Simulation summary

According to r2SCAN molecular dynamics, the recoil ejection of HfF5 from the surface of initially bare amorphous HfO2, with O replaced by 2 F at 7.5 per nm² (single trajectory, E_recoil = 16.5 eV, whole-group kick of HfF5 (shared ligands counted) outward along the normal, 2 Hf-F + 4 F-Hf anchoring bonds, Hf depth 1.82 Å below the highest atom, 1.19 nm² cell at 0 K) (remark: may be off, as the trajectory didn't conserve energy well; a learned potential made the glass) has a force on HfF5 at 144.4 fs (positive back toward the surface) of 0.84 eV/Å, a force on HfF5 at 170.65 fs (positive back toward the surface) of 0.48 eV/Å, a force on HfF5 at 196.11 fs (positive back toward the surface) of 0.45 eV/Å and a force on HfF5 at 224.36 fs (positive back toward the surface) of 0.45 eV/Å.